Calculated properties

Within PBEsol+SOC, the point defect Cd_{Mg} in cubic MgScCu2 [No. 225] (1-in-8 replacement) is found to have a substitution energy E_sub of -0.05 eV.

monoclinic BaSr4SnS6 [No. 12] was studied in r2SCAN, where its Ba5SnS6–Sr5SnS6 mixing energy (C2/m endmembers as reference) equals 7.982 meV atom⁻¹.

A 2D sheet of monoclinic WMoSSe3 [No. 10] (number of layers: 1) was studied in r2SCAN+D3(BJ) (remark: doubtful), where its electron affinity χ equals 3.79 eV.

The (110) surface of TiMoN [I41md] (5.9 Å film) was studied in PBEsol, where its surface formation energy equals 2.96 J/m².

TiInSn [P21/m] was studied in PBEsol+DMFT, where its largest screened d-shell local moment in the paramagnetic phase equals 0.226 Bohr magnetons, its largest instantaneous d-electron local moment equals 1.693 Bohr magnetons and its QP mass enhancement equals 1.224.

trigonal AlAsSiS [No. 156] was studied in LDA, where its orientationally averaged effective hole mass (harmonic average) equals 0.514 m₀.

Within LDA, the point defect Pt_{Pd} in orthorhombic Sr2PdSn3 [No. 69] (1-in-4 replacement) is found to have a density of states N(E) averaged over approximately EF ± 0.4 eV of 0.433 states/eV per atom.

Within r2SCAN, orthorhombic La2Y2PtCu3 [No. 25] is found to have a bulk modulus of 67 GPa.